DFT results

When rhombohedral Fe3VTa2 (R-3m) is calculated with r²SCAN-L (remark: doubtful), the magnetization M is 0.71 μB/atom.
When AlB2As3 (I-4m2) is calculated with AFQMC, the cohesion energy is 4.200 eV atom⁻¹.
When monoclinic CuIrCoBa (Cm) is calculated with r²SCAN+rVV10, the near-Fermi-level density of states (DOS, window half-width ≈ 0.4 eV) is 0.582 states/eV per atom, the spin polarization around the Fermi energy is -13.31 % and the largest local spin magnetic moment μ_spin is 1.835 μB.
When tetragonal CdMgGe2As4 (I-4) (+2% strain applied along the [100] axis) is calculated with BLYP, the calculated Eg is 0.15 eV.
When orthorhombic Sn3MgO4 (Amm2) is calculated with rVV10, the hole conductivity effective mass (directional harmonic mean) is 0.977 m0, the Voigt–Reuss–Hill shear modulus is 20.31 GPa, the modulus of elasticity (Hill average) is 50.80 GPa and the Poisson's ratio (Hill) is 0.250.
When tetragonal AgSr2LiO4 (P4/mmm) (+3% [001] uniaxial strain, lateral dimensions fixed) is calculated with HSE06 hybrid DFT, the calculated Eg is 2.30 eV.
When trigonal Sn2AuNi (P-3m1) is calculated with MACE-MPA-0 (machine-learned potential), the atomic volume is 20.4 Å³/atom.
We ran G0W0+BSE on monoclinic YSeO3F (P21/m) (+0.75% strain applied along the [100] axis) and found that its EB of the lowest-lying direct exciton is 1.575 eV, its lowest dipole-allowed exciton energy is 5.160 eV and its BSE refractive index at 589 nm is 1.755.
We ran DFT (PBEsol) on cubic BaNd3N (Pm-3m) and found that its formation energy per atom is -0.37 eV atom⁻¹.
When tetragonal AlNi2Pd (P4/mmm) (-1% strain applied along the [001] axis) is calculated with r2SCAN meta-GGA, the average lateral strain is 0.377 %.
When tetragonal Al2HgInZn2 (P4mm) is calculated with HSE06 hybrid DFT (remark: doubtful: it includes the strain energy of another functional's geometry), the enthalpy of mixing ΔH_mix from the P4/nmm end members ZnInAl and ZnHgAl is 0.237 meV atom⁻¹.
When MgPd2In (Fm-3m) (on the lattice of TiPd2In) is calculated with HSE06 hybrid DFT (remark: without LO-TO splitting), the maximum zone-center phonon frequency (no LO-TO splitting) is 252 1/cm.